{"compound": "monoclinic HfO2(-111) hydroxylated to 2.3 bridged and 2.3 terminal OH groups/nm²", "system": "surface O atom (bonded to 3 Hf, and to Si of the adsorbate; 1.2 Å below the adsorbate-free surface's top heavy atom) beside reacted SiH3Cl (split into SiH3 (on Hf and O) and Cl (on Hf)), coverage 0.76 per nm²", "method": "PBEsol ΔSCF on r2SCAN+rVV10 geometries", "remark": "its lab check passed, but had no case like this; other products may be lower", "E_B(O 1s) (adsorbate-free surface E_vac = 0, calibrated to one experimental line) [eV]": 535.84, "O 1s BE shift from the substrate signal [eV]": 0.49}
{"compound": "hydroxylated α-cristobalite SiO2(101) (single silanols, 4.9 OH/nm²)", "system": "surface O atom (bonded to H and Si, and to Hf of the adsorbate; level with the adsorbate-free surface's top heavy atom) beside the adsorbed product of the step O-HfBr3* + H2O → O-HfBr2(OH)* + HBr (earlier: HfBr4 binds at O-H and loses Br as HBr), coverage 0.61 per nm²", "method": "r2SCAN ΔSCF on r2SCAN+rVV10 geometries", "remark": "its lab check passed, but had no case like this; the product may have lower forms", "E_B(O 1s) (adsorbate-free surface E_vac = 0, calibrated to one experimental line) [eV]": 539.18, "O 1s BE shift from the substrate signal [eV]": 1.21, "initial-state component of the O 1s binding energy shift with respect to the substrate line [eV]": 0.97, "final-state contribution to the O 1s core-level shift relative to the substrate peak [eV]": 0.24}
{"compound": "amorphous Al2O3 surface at a coverage of 7.2 OH per nm²", "system": "surface O atom (bonded to 2 Al; accepting an H bond from N; 2.4 Å below the adsorbate-free surface's top heavy atom) beside reacted W(NtBu)2(NMe2)2 (turned into C12H31N4W (with H from the slab, on O)), coverage 0.45 per nm²", "method": "PBEsol ΔSCF on r2SCAN+rVV10 geometries", "remark": "its lab check passed, but had no case like this; one small patch, and a learned potential made the glass; the surface is metastable, as it has a lower form; other products may be lower", "E_B(O 1s) (adsorbate-free surface E_vac = 0, calibrated to one experimental line) [eV]": 535.45, "O 1s BE shift from the substrate signal [eV]": -0.59}